First-principles data

Crystal & Space group & Case & Method & Remark & Total magnetic moment per atom [μB per atom] \\
\hline
Sr2VO4 & I4/mmm & in the Sr2SiO4 lattice & PBEsol & - & 0.12 \\
CoRu5Sn6 & C2/m & - & LDA & doubtful & 0.07 \\
MgWCo4Ga2 & P4/mmm & - & r2SCAN & - & 0.32 \\
FeZnPb2O6 & R3 & uniaxially strained by +3% along [0001] & LDA+U & - & 0.36 \\
B20 CrGe & P213 & -0.75% uniaxial strain along [111] & r2SCAN & - & 0.97 \\
Eu4Sb2O & I4/mmm & - & PBEsol & - & 4.00 \\
Fe2Co2Cu5Au3 & Cm & on the lattice of Fe2Co2Ni5Au3 & PBEsol & - & 0.73 \\
CuMn2IO6 & R3 & - & HISS & - & 0.80 \\
Mn2GeSe4 & I-42m & - & LDA & - & 0.00 \\
FeTe (iron monotelluride) & P6_3/mmc & - & MGGAC & - & 1.46 \\
Co2CrGaO6 & R3 & (0001) plane strained biaxially by +0.8% & vdW-DF-C09 & - & 0.30 \\
Pu2O2S & P-3m1 & - & HSE12s & - & 2.00 \\
B2 MnPd & Pm-3m & (111) plane strained biaxially by -1% & r2SCAN & not the ground state & 2.28 \\
TiNbCd8 & P4/m & - & HSE06 & - & 0.46 \\
In2MnZnF6 & Fm-3m & uniaxially strained by -3% along [110] & PBEsol & - & 0.50 \\
CsTlMnCl4Br2 & I-4m2 & - & PBEsol & - & 0.33 \\